{"compound": "TiGa2MgO6", "space_group": "#146", "method": "DFT-r2SCAN", "atomic volume [Å³/atom]": 9.9}